Computed values

Calculations on the Mg-F pair (MgSi–FO) in alpha-quartz SiO2 (charge 0, spin 1/2, about C1 symmetry, nucleus: O with 1 Si at 1.57 Å and 1 Mg at 1.82 Å, 2.97 Å from the atom with the most spin) with HSE06 hybrid DFT (remark: HSE06, which gave the structure, may spread the hole too far) yield a ¹⁷O A-tensor eigenvalue of smallest magnitude of 0.38 MHz, a ¹⁷O A-tensor eigenvalue of intermediate magnitude of 0.67 MHz, a largest-magnitude principal value of the ¹⁷O hyperfine tensor of -16.4 MHz and a core spin-polarisation contribution to A_iso(¹⁷O) of 4.65 MHz.